Computed values

| compound | system | method | remark | shortest Ti–Si bond [Å] | d$_{max}$(Ti–Si) [Å] | r(Ti_surf–O_ads) [Å] |
|---|---|---|---|---|---|---|
| TiSi$_2$(001) (Strukturbericht C54, clean surface) | surface Ti atom (bonded to 7 Si, and to O of the adsorbate; level with the adsorbate-free surface's top heavy atom) beside reacted O3 (split into 3 × O (on Si and Ti)), adsorbed at an areal density of 0.64/nm² | r2SCAN+rVV10 | the thin slab distorts; the surface is metastable, as it has a lower form; other products may be lower | 2.57 | 2.87 | 1.91 |